Within HSE06, CsAgCl2 in I4/mcm is found to have a calculated lowest direct bandgap of 3.84 eV.
Li10Be2O7 in C2 was studied in PBE, where its average volume per atom equals 8.3 Å³/atom.
As measured, SbTeI (orthorhombic) has a density of 5.96 g/cm³ (X-ray density). Within r2SCAN+D4, SbTeI in P-4m2 is found to have a density of 5.59 g/cm^3 and an electronic density of states at the Fermi level N(EF) of 0.051 per eV per atom.
Within PBE, B2 C2 Er1 in No. 127 is found to have a heat of formation of -0.44 eV per atom.
When NaBeSb (Ni2In type, P63/mmc) is measured, the density is 3.71 g/cm³ (directly measured density). Within r2SCAN, NaBeSb in P-6m2 is found to have a density of 3.58 g/cm^3 and an energy relative to competing phases of 28 meV/atom.
Zr2FeNiSb2 in I-42d (gap: HSE06, wavelength: 589, thickness: 500) was studied in an independent-particle absorption spectrum (r2SCAN+rVV10, shifted to HSE06's gap), where its calculated optical absorption edge minus bandgap equals 0.77 eV, its polarization anisotropy of the absorption onset equals 0.07 eV, its abs. coeff. (589 nm) equals 17.71 per μm, its theoretical maximum solar cell efficiency for a film 500 nm thick equals 13.2 %, its index of refraction at 589 nm equals 5.82 and its optical birefringence at 589 nm equals 0.425.
In experiments on Na2MoO4 (Fd-3m), the optical gap is 4.57 eV (absorption edge from [F(R)hv]^2 plot, UV-Vis diffuse reflectance). Na2MoO4 in Fd-3m was studied in HSE06, where its calculated lowest direct bandgap equals 6.00 eV.
NaCo2TeO6 in Fdd2 was studied in r2SCAN+U (remark: the magnetic order is undecided), where its maximum on-site magnetic moment equals 2.60 μ_B, its spontaneous magnetization equals 0.31 T and its energy by which FM order is favored over the best competing order equals 1 meV per magnetic atom.
Within r2SCAN, RbCuCl2 in Pa-3 is found to have an average volume per atom of 32.7 Å³/atom.
Cd1 Eu1 Sb2 in No. 139 was studied in r2SCAN+rVV10, where its heat of formation equals -0.72 eV per atom.
Within HSE06, Au3 Cu1 I4 in No. 12 is found to have a calculated lowest direct bandgap of 2.69 eV.
Within r2SCAN+rVV10, ordered Hf0.5Zr0.5I3 in No. 31 is found to have a net spin moment of 0.00 μB/atom.
Within r2SCAN+U, O3 V1 Zn1 in No. 63 is found to have a density of 3.92 g/cm^3.
Within r2SCAN, Al2 Ti1 in No. 191 is found to have a heat of formation of -0.34 eV per atom.
Rb2In2H3 in C2/m was studied in r2SCAN, where its heat of formation equals -0.23 eV per atom.
N3 P1 Si1 in No. 33 was studied in r2SCAN, where its net spin moment equals 0.00 μB/atom.
O4 Re1 Si1 in No. 63 was studied in r2SCAN, where its net spin moment equals 0.00 μB/atom.
Within PBE, LiNbO3-type PbNiO3 is found to have a net spin moment of 0.00 μB/atom.
Within HSE06, Rb3YP2 in Ibam is found to have a calculated VBM–CBM gap of 1.41 eV.
K2Zn3Si2Se8 in C2 was studied in r2SCAN+rVV10, where its average volume per atom equals 24.0 Å³/atom.
Fe5 Li4 Mo1 O10 in No. 1 was studied in r2SCAN, where its calculated VBM–CBM gap equals 0.38 eV.
F4 Fe1 Li1 in No. 109 was studied in HSE06, where its maximum on-site magnetic moment equals 4.06 μ_B, its spontaneous magnetization equals 0.00 T and its energy by which FM order is favored over the best competing order equals -41 meV per magnetic atom.
BaAgTiRuO6 in P4mm was studied in r2SCAN, where its density equals 6.54 g/cm^3, its energy relative to competing phases equals 83 meV/atom and its cohesive energy (E_coh) equals 5.34 eV per atom.
As measured, BaTiO3 (P4mm) has a formation enthalpy of -1659.8 kJ/mol (298 K). BaTiO3 in P41 (no spin) was studied in r2SCAN, where its heat of formation equals -3.41 eV per atom.